DFT results

* amorphous In-Ga-Zn oxide (In:Ga:Zn = 1:3:6), Ga atom (bonded to 4 O; 2.59 Å from the defect) at interstitial H (charge -1; as a hydroxyl; nearest metals Zn at 2.3 Å, Zn at 2.5 Å, Ga at 2.6 Å, Ga at 2.6 Å and Zn at 2.7 Å): r2SCAN (remark: not checked against measurements; a learned potential made the glass; it may ionize in a larger cell; metals trap two of the electrons, and in HSE06 such forms are almost never as stable as charge +1; without the cell's charged background, about 0.2 eV higher per unit of positive charge; with the core hole its sign may differ) initial-state Ga 1s core-level shift (CLS) from the mean Ga binding energy in the defect-free film 0.20 eV, change in the atom's initial-state Ga 1s binding energy on introducing the defect 0.01 eV
* amorphous Ga-Zn oxide (Ga:Zn = 5:1), Ga atom (neighbours O at 1.78, 1.83, 1.87 and 1.91 Å; nearest metal Ga at 3.12 Å; 2.39 Å from the defect) at interstitial H (charge +1; as a hydroxyl; nearest metals Ga at 2.4 Å, Ga at 2.5 Å, Ga at 2.5 Å, Zn at 3.0 Å and Ga at 3.1 Å): r2SCAN (remark: not checked against measurements; a learned potential made the glass; without the cell's charged background, about 0.2 eV higher per unit of positive charge; with the core hole its sign may differ) initial-state Ga 1s core-level shift (CLS) from the mean Ga binding energy in the defect-free film 0.26 eV, change in the atom's initial-state Ga 1s binding energy on introducing the defect 0.54 eV
* amorphous ternary oxide containing gallium and zinc in a mole ratio of 2 to 1, Ga atom (bonded to 5 O; 2.40 Å from the defect) at interstitial H (charge -1; as a hydroxyl; nearest metals Ga at 2.4 Å, Zn at 2.4 Å, Zn at 2.5 Å, Ga at 3.0 Å and Ga at 3.4 Å): r2SCAN (remark: not checked against measurements; a learned potential made the glass; metals trap two of the electrons; includes a lasting rearrangement of the glass; without the cell's charged background, about 0.2 eV higher per unit of positive charge; with the core hole its sign may differ) initial-state Ga 1s core-level shift (CLS) from the mean Ga binding energy in the defect-free film 0.07 eV, change in the atom's initial-state Ga 1s binding energy on introducing the defect 0.56 eV
* non-crystalline In–Ga–Zn oxide with [In]:[Ga]:[Zn] = 1:4:1, Ga atom (bonded to 4 O; 4.00 Å from the defect) at an O vacancy (charge +2; the missing O was bonded to 3 Ga; nearest metals Ga at 1.7 Å, Ga at 2.3 Å, Ga at 2.3 Å, Ga at 3.4 Å and Ga at 3.6 Å): r2SCAN (remark: not checked against measurements; a learned potential made the glass; without the cell's charged background, about 0.2 eV higher per unit of positive charge; with the core hole its sign may differ) initial-state Ga 1s core-level shift (CLS) from the mean Ga binding energy in the defect-free film 0.09 eV, change in the atom's initial-state Ga 1s binding energy on introducing the defect 0.06 eV
* amorphous In-Ga-Zn oxide (In:Ga:Zn = 2:1:3), Ga atom (bonded to 4 O; 3.05 Å from the defect) at interstitial H (charge +1; as a hydroxyl; nearest metals In at 2.7 Å, In at 2.8 Å, Zn at 2.8 Å, Zn at 2.8 Å and Ga at 3.1 Å): r2SCAN (remark: not checked against measurements; a learned potential made the glass; includes a lasting rearrangement of the glass; without the cell's charged background, about 0.2 eV higher per unit of positive charge; with the core hole its sign may differ) initial-state Ga 1s core-level shift (CLS) from the mean Ga binding energy in the defect-free film 0.24 eV, change in the atom's initial-state Ga 1s binding energy on introducing the defect 0.10 eV
* amorphous ternary oxide containing gallium and zinc in a mole ratio of 1 to 2, Ga atom (bonded to 4 O; 3.00 Å from the defect) at an O vacancy with one H 3.8 Å away (charge -1; as H on metal; the missing O was bonded to 2 Ga and 1 Zn; the metals nearest to the vacant site are Zn at 1.7 Å, Ga at 1.8 Å, Zn at 2.1 Å, Zn at 2.4 Å and Zn at 2.8 Å): r2SCAN (remark: not checked against measurements; a learned potential made the glass; metals trap two of the electrons, and in HSE06 such forms are almost never as stable as charge +1; without the cell's charged background, about 0.2 eV higher per unit of positive charge; with the core hole its sign may differ) initial-state Ga 1s core-level shift (CLS) from the mean Ga binding energy in the defect-free film -0.07 eV, change in the atom's initial-state Ga 1s binding energy on introducing the defect -0.03 eV
* non-crystalline In–Ga–Zn oxide with [In]:[Ga]:[Zn] = 3:2:1, Ga atom (bonded to 5 O; 3.38 Å from the defect) at an O vacancy (charge +2; the missing O was bonded to 3 In and 1 Zn; nearest metals In at 2.3 Å, In at 2.3 Å, Zn at 2.5 Å, In at 2.5 Å and Ga at 3.4 Å): r2SCAN (remark: not checked against measurements; a learned potential made the glass; includes a lasting rearrangement of the glass; without the cell's charged background, about 0.2 eV higher per unit of positive charge; with the core hole its sign may differ) initial-state Ga 1s core-level shift (CLS) from the mean Ga binding energy in the defect-free film 0.10 eV, change in the atom's initial-state Ga 1s binding energy on introducing the defect -0.03 eV
* amorphous ternary oxide containing gallium and zinc in a mole ratio of 1 to 1, Ga atom (bonded to 4 O; 2.64 Å from the defect) at interstitial H (charge +1; as a hydroxyl; nearest metals Zn at 2.2 Å, Ga at 2.3 Å, Zn at 2.4 Å, Zn at 2.6 Å and Ga at 2.6 Å): r2SCAN (remark: not checked against measurements; a learned potential made the glass; without the cell's charged background, about 0.2 eV higher per unit of positive charge; with the core hole its sign may differ) initial-state Ga 1s core-level shift (CLS) from the mean Ga binding energy in the defect-free film 0.20 eV, change in the atom's initial-state Ga 1s binding energy on introducing the defect -0.02 eV
* non-crystalline In–Ga–Zn oxide with [In]:[Ga]:[Zn] = 1:2:1, Ga atom (bonded to 4 O; 3.09 Å from the defect) at interstitial H (charge -1; as a hydroxyl; nearest metals Zn at 2.2 Å, Ga at 2.2 Å, In at 2.7 Å, Zn at 2.8 Å and Ga at 3.1 Å): r2SCAN (remark: not checked against measurements; a learned potential made the glass; metals trap two of the electrons, and in HSE06 such forms are almost never as stable as charge +1; without the cell's charged background, about 0.2 eV higher per unit of positive charge; with the core hole its sign may differ) initial-state Ga 1s core-level shift (CLS) from the mean Ga binding energy in the defect-free film -0.26 eV, change in the atom's initial-state Ga 1s binding energy on introducing the defect 0.06 eV
* am-Ga2O3, Ga atom (bonded to 4 O; 3.88 Å from the defect) at interstitial H (charge -1; as a hydroxyl; nearest metals Ga at 2.5 Å, Ga at 2.6 Å, Ga at 2.9 Å, Ga at 3.2 Å and Ga at 3.2 Å): r2SCAN (remark: not checked against measurements; a learned potential made the glass; it may ionize in a larger cell; metals trap two of the electrons; without the cell's charged background, about 0.2 eV higher per unit of positive charge; with the core hole its sign may differ) initial-state Ga 1s core-level shift (CLS) from the mean Ga binding energy in the defect-free film -0.23 eV, change in the atom's initial-state Ga 1s binding energy on introducing the defect -0.27 eV
* amorphous ternary oxide containing indium and gallium in a mole ratio of 1 to 1, Ga atom (with a share of the trapped electrons; neighbours O at 1.86, 1.89 and 1.95 Å; nearest metal In at 2.95 Å; 1.62 Å from the defect) at an O vacancy (charge 0; the missing O was bonded to 2 In and 1 Ga; nearest metals Ga at 1.6 Å, In at 2.0 Å, In at 2.3 Å, In at 3.6 Å and In at 3.7 Å): r2SCAN (remark: not checked against measurements; a learned potential made the glass; with the core hole its sign may differ) initial-state Ga 1s core-level shift (CLS) from the mean Ga binding energy in the defect-free film 0.25 eV, change in the atom's initial-state Ga 1s binding energy on introducing the defect 0.33 eV
* amorphous In-Ga-Zn oxide (In:Ga:Zn = 3:1:1), Ga atom (neighbours O at 1.82, 1.88 and 1.92 Å; H at 1.62 Å; nearest metal Ga at 3.09 Å; 1.62 Å from the defect) at an O vacancy holding two H (charge +2; as one H on metal and a hydroxyl; the missing O was bonded to 2 In and 1 Ga; nearest metals Ga at 1.7 Å, In at 2.3 Å, In at 2.9 Å, In at 3.3 Å and Zn at 3.4 Å): r2SCAN (remark: not checked against measurements; a learned potential made the glass; includes a lasting rearrangement of the glass; without the cell's charged background, about 0.2 eV higher per unit of positive charge; with the core hole its sign may differ) initial-state Ga 1s core-level shift (CLS) from the mean Ga binding energy in the defect-free film 0.86 eV, change in the atom's initial-state Ga 1s binding energy on introducing the defect 0.68 eV
* amorphous In-Ga oxide (In:Ga = 1:5), Ga atom (neighbours O at 1.88, 1.88, 1.89 and 1.90 Å; nearest metal Ga at 2.97 Å; 3.92 Å from the defect) at an O vacancy (charge +2; the missing O was bonded to 3 Ga; nearest metals Ga at 1.9 Å, Ga at 1.9 Å, Ga at 2.0 Å, Ga at 3.5 Å and Ga at 3.6 Å): r2SCAN (remark: not checked against measurements; a learned potential made the glass; without the cell's charged background, about 0.2 eV higher per unit of positive charge; with the core hole its sign may differ) initial-state Ga 1s core-level shift (CLS) from the mean Ga binding energy in the defect-free film 0.61 eV, change in the atom's initial-state Ga 1s binding energy on introducing the defect 0.85 eV
* amorphous ternary oxide containing gallium and zinc in a mole ratio of 1 to 5, Ga atom (bonded to 4 O; 3.19 Å from the defect) at an O vacancy (charge 0; the missing O was bonded to 1 Ga and 3 Zn; nearest metals Ga at 1.6 Å, Zn at 1.7 Å, Zn at 2.6 Å, Zn at 2.8 Å and Ga at 3.2 Å): r2SCAN (remark: not checked against measurements; a learned potential made the glass; with the core hole its sign may differ) initial-state Ga 1s core-level shift (CLS) from the mean Ga binding energy in the defect-free film -0.21 eV, change in the atom's initial-state Ga 1s binding energy on introducing the defect 0.08 eV
* non-crystalline In–Ga–Zn oxide with [In]:[Ga]:[Zn] = 1:1:2, Ga atom (bonded to 4 O; 3.98 Å from the defect) at interstitial H (charge +1; as a hydroxyl; nearest metals Zn at 2.4 Å, Zn at 2.6 Å, Zn at 2.8 Å, Ga at 2.9 Å and In at 3.0 Å): r2SCAN (remark: not checked against measurements; a learned potential made the glass; includes a lasting rearrangement of the glass; without the cell's charged background, about 0.2 eV higher per unit of positive charge; with the core hole its sign may differ) initial-state Ga 1s core-level shift (CLS) from the mean Ga binding energy in the defect-free film -0.27 eV, change in the atom's initial-state Ga 1s binding energy on introducing the defect -0.21 eV
* amorphous In-Ga oxide (In:Ga = 2:1), Ga atom (bonded to 4 O; 3.23 Å from the defect) at an O vacancy with one H 2.6 Å away (charge -1; as H on metal; the missing O was bonded to 2 In and 1 Ga; the metals nearest to the vacant site are In at 1.4 Å, In at 1.9 Å, Ga at 2.2 Å, In at 3.4 Å and In at 3.4 Å): r2SCAN (remark: not checked against measurements; a learned potential made the glass; metals trap two of the electrons, and in HSE06 such forms are almost never as stable as charge +1; without the cell's charged background, about 0.2 eV higher per unit of positive charge; with the core hole its sign may differ) initial-state Ga 1s core-level shift (CLS) from the mean Ga binding energy in the defect-free film -0.11 eV, change in the atom's initial-state Ga 1s binding energy on introducing the defect -0.09 eV
* amorphous In-Ga oxide (In:Ga = 1:2), Ga atom (bonded to 5 O; 2.62 Å from the defect) at an O vacancy (charge +2; the missing O was bonded to 1 In and 2 Ga; nearest metals Ga at 2.1 Å, In at 2.1 Å, Ga at 2.2 Å, Ga at 2.6 Å and Ga at 3.4 Å): r2SCAN (remark: not checked against measurements; a learned potential made the glass; without the cell's charged background, about 0.2 eV higher per unit of positive charge; with the core hole its sign may differ) initial-state Ga 1s core-level shift (CLS) from the mean Ga binding energy in the defect-free film 0.44 eV, change in the atom's initial-state Ga 1s binding energy on introducing the defect 0.15 eV
* non-crystalline In–Ga–Zn oxide with [In]:[Ga]:[Zn] = 1:3:2, Ga atom (bonded to 3 O and 1 H; to 4 O without the defect; 1.85 Å from the defect) at an O vacancy holding one H (charge +1; as H on metal; the missing O was bonded to 2 Ga and 1 Zn; nearest metals Ga at 1.8 Å, Ga at 1.9 Å, Zn at 2.2 Å, Ga at 2.9 Å and Zn at 3.4 Å): r2SCAN (remark: not checked against measurements; a learned potential made the glass; without the cell's charged background, about 0.2 eV higher per unit of positive charge; with the core hole its sign may differ) initial-state Ga 1s core-level shift (CLS) from the mean Ga binding energy in the defect-free film 0.65 eV, change in the atom's initial-state Ga 1s binding energy on introducing the defect 0.60 eV
* underdense amorphous InGaZnO4 of density 5.24 g/cm³, Ga atom (bonded to 4 O; 3.46 Å from the defect) at an O vacancy (charge +2; the missing O was bonded to 1 In, 1 Ga and 1 Zn; nearest metals Zn at 1.8 Å, In at 2.3 Å, Ga at 2.5 Å, Ga at 3.5 Å and In at 4.0 Å): r2SCAN (remark: not checked against measurements; a learned potential made the glass; includes a lasting rearrangement of the glass; without the cell's charged background, about 0.2 eV higher per unit of positive charge; with the core hole its sign may differ) initial-state Ga 1s core-level shift (CLS) from the mean Ga binding energy in the defect-free film -0.32 eV, change in the atom's initial-state Ga 1s binding energy on introducing the defect -0.10 eV
* non-crystalline In–Ga–Zn oxide with [In]:[Ga]:[Zn] = 5:1:3, Ga atom (bonded to 4 O; 2.84 Å from the defect) at interstitial H (charge +1; as a hydroxyl; nearest metals Ga at 2.3 Å, In at 2.5 Å, Ga at 2.8 Å, In at 2.9 Å and Zn at 3.0 Å): r2SCAN (remark: not checked against measurements; a learned potential made the glass; includes a lasting rearrangement of the glass; without the cell's charged background, about 0.2 eV higher per unit of positive charge; with the core hole its sign may differ) initial-state Ga 1s core-level shift (CLS) from the mean Ga binding energy in the defect-free film -0.36 eV, change in the atom's initial-state Ga 1s binding energy on introducing the defect -0.36 eV
* non-crystalline In–Ga–Zn oxide with [In]:[Ga]:[Zn] = 4:1:1, Ga atom (bonded to 4 O; 3.73 Å from the defect) at an O vacancy holding one H (charge +1; as H on metal; the missing O was bonded to 2 In and 1 Ga; nearest metals Ga at 1.7 Å, In at 2.4 Å, In at 2.6 Å, In at 3.3 Å and In at 3.6 Å): r2SCAN (remark: not checked against measurements; a learned potential made the glass; without the cell's charged background, about 0.2 eV higher per unit of positive charge; with the core hole its sign may differ) initial-state Ga 1s core-level shift (CLS) from the mean Ga binding energy in the defect-free film -0.27 eV, change in the atom's initial-state Ga 1s binding energy on introducing the defect 0.10 eV
* non-crystalline In–Ga–Zn oxide with [In]:[Ga]:[Zn] = 2:1:2, Ga atom (bonded to 4 O; 3.86 Å from the defect) at an O vacancy holding one H (charge +1; as H on metal; the missing O was bonded to 1 In, 1 Ga and 1 Zn; nearest metals Ga at 1.7 Å, In at 2.3 Å, Zn at 2.4 Å, In at 3.3 Å and Zn at 3.3 Å): r2SCAN (remark: not checked against measurements; a learned potential made the glass; without the cell's charged background, about 0.2 eV higher per unit of positive charge; with the core hole its sign may differ) initial-state Ga 1s core-level shift (CLS) from the mean Ga binding energy in the defect-free film -0.11 eV, change in the atom's initial-state Ga 1s binding energy on introducing the defect -0.06 eV
* amorphous In-Ga-Zn oxide (In:Ga:Zn = 2:3:1), Ga atom (bonded to 4 O; 2.27 Å from the defect) at an O vacancy (charge +2; the missing O was bonded to 2 Ga and 1 Zn; nearest metals Ga at 1.7 Å, Ga at 2.3 Å, Zn at 2.5 Å, Ga at 3.4 Å and Zn at 3.7 Å): r2SCAN (remark: not checked against measurements; a learned potential made the glass; includes a lasting rearrangement of the glass; without the cell's charged background, about 0.2 eV higher per unit of positive charge; with the core hole its sign may differ) initial-state Ga 1s core-level shift (CLS) from the mean Ga binding energy in the defect-free film 0.35 eV, change in the atom's initial-state Ga 1s binding energy on introducing the defect -0.06 eV
* non-crystalline In–Ga–Zn oxide with [In]:[Ga]:[Zn] = 2:1:1, Ga atom (with a share of the trapped electrons; neighbours O at 1.84, 1.96 and 2.04 Å; nearest metal In at 2.66 Å; 1.62 Å from the defect) at an O vacancy with one H 3.4 Å away (charge -1; as H on metal; the missing O was bonded to 3 In and 1 Zn; the metals nearest to the vacant site are Ga at 1.6 Å, In at 1.7 Å, In at 2.4 Å, Zn at 3.0 Å and In at 3.6 Å): r2SCAN (remark: not checked against measurements; a learned potential made the glass; metals trap two of the electrons, and in HSE06 such forms are almost never as stable as charge +1; without the cell's charged background, about 0.2 eV higher per unit of positive charge; with the core hole its sign may differ) initial-state Ga 1s core-level shift (CLS) from the mean Ga binding energy in the defect-free film 0.26 eV, change in the atom's initial-state Ga 1s binding energy on introducing the defect 0.21 eV